DFT-r2SCAN run on D03 Ta3W [Fm-3m], Ta 4f core level, reference: tantalum, in space group 229 finished: binding energy below the Fermi energy = 21.64 eV, BE shift = 0.04 eV, initial-state CLS = -0.04 eV, final-state screening contribution to the chemical shift = 0.08 eV
DFT-r2SCAN run on Ti2In5 [P4/mbm], In 3d core level, reference: indium, in space group 139 finished: binding energy below the Fermi energy = 443.79 eV, BE shift = -0.11 eV, initial-state CLS = -0.04 eV, final-state screening contribution to the chemical shift = -0.07 eV
DFT-r2SCAN run on orthorhombic YGe3 [Cmcm], Y 3d core level, reference: yttrium, in space group 194 finished: binding energy below the Fermi energy = 155.85 eV, BE shift = 0.05 eV, initial-state CLS = -0.29 eV, final-state screening contribution to the chemical shift = 0.34 eV
DFT-r2SCAN run on hexagonal Cu4NiY [P-6m2], Y 3d core level, reference: yttrium, in space group 194 finished: binding energy below the Fermi energy = 156.06 eV, BE shift = 0.26 eV, initial-state CLS = -0.07 eV, final-state screening contribution to the chemical shift = 0.33 eV